{"compound": "Cu3Ni4ZrO12", "space_group": "Im-3", "method": "r2SCAN+U", "remark": "metallic, and in good metals electrons carry most of the heat", "B/G ratio": 2.58, "v_l [km s⁻¹]": 7.26, "shear wave velocity [km s⁻¹]": 3.67, "Debye velocity [km s⁻¹]": 4.11, "Θ_D [K]": 584, "κ_ph,min [W m⁻¹ K⁻¹]": 1.9}
{"compound": "orthorhombic AlMnZnS4", "space_group": "#74", "method": "r²SCAN", "worst-axis resistivity scaling figure of merit ρ_0 × λ [×10⁻¹⁶ Ω m²]": 65.5, "spin polarization of the current [%]": 100}
{"compound": "cubic AgPdSrBa", "space_group": "#216", "method": "r²SCAN", "number of electrons in occupied 5p states per Ba atom": 6.0, "centre of gravity of the occupied Ba 5p states with respect to the Fermi energy [eV]": -13.98, "number of electrons in occupied 4d states per Pd atom": 9.7, "centre of gravity of the occupied Pd 4d states with respect to the Fermi energy [eV]": -2.50, "number of electrons in occupied 4d states per Ag atom": 9.9, "centre of gravity of the occupied Ag 4d states with respect to the Fermi energy [eV]": -5.10}
{"compound": "cubic EuNaB12", "space_group": "#225", "method": "r²SCAN", "Eu 5d PDOS at E_F (states/eV/Eu atom)": 0.020, "Eu 4f PDOS at E_F (states/eV/Eu atom)": 0.95, "B 2p PDOS at E_F (states/eV/B atom)": 0.063}
{"compound": "C12H16O7", "space_group": "P-1", "method": "r2SCAN+rVV10", "conduction-band density-of-states effective mass [m_e]": 8.6, "effective density of states for electrons at T = 300 K [cm^-3]": 6.3e+20, "E_CB2 − E_CB1 [eV]": 0.05, "hole density-of-states effective mass [m_e]": 17, "effective DOS N_v (T = 300 K) [cm^-3]": 1.7e+21, "splitting of the top two valence bands [eV]": 0.15}
{"compound": "tetragonal GaNiFeNb", "space_group": "#119", "method": "r²SCAN", "NN Fe–Ga separation [Å]": 2.59, "NN Nb–Fe separation [Å]": 2.59, "NN Nb–Ni separation [Å]": 2.59}
{"compound": "tetragonal IrRuCaC2", "space_group": "#119", "method": "r²SCAN", "D(E_F) [per eV per atom]": 0.38}
{"compound": "monoclinic IrSc4Sb", "space_group": "#11", "method": "r²SCAN", "D(E_F) [per eV per atom]": 0.78}